Within r2SCAN+rVV10, KSbO3 (potassium metaantimonate) (Fd-3m) is found to have a total magnetic moment per atom of 0.00 μ_B/atom.
Within r2SCAN meta-GGA, the (001) surface of CaPd3As2 (C2/m) is found to have a specific surface energy of 1.01 J m⁻².
Within r2SCAN+rVV10, the Ce3HgO (100) surface (Pm-3m) is found to have a specific surface energy of 1.09 J m⁻².
RbAlO2 (rubidium aluminate) (Fd-3m) was studied in r2SCAN+rVV10, where its formation enthalpy equals -2.81 eV atom⁻¹.
The (111) surface of Gd24YGa7O48 (Cm) was studied in r2SCAN meta-GGA, where its specific surface energy equals 1.26 J m⁻².
Within r2SCAN+rVV10, AlNiZr (P-62m) is found to have a total magnetic moment per atom of 0.00 μ_B/atom.
Within r2SCAN+D4, Br2STb2 (R-3m) is found to have a theoretical density of 6.39 g/cc, an E_compound − E_competing phases of -45 meV per atom and an electronic density of states at the Fermi level N(EF) of 0.30 per eV per atom.
Within HSE06+D3, BiO2 (C2/c) is found to have a formation enthalpy of -0.99 eV atom⁻¹.